Simulation summary

Sr2AlGeO6 in Fm-3m | r2SCAN meta-GGA (remark: the magnetic order is undecided) | net magnetization: 0.08 μB per atom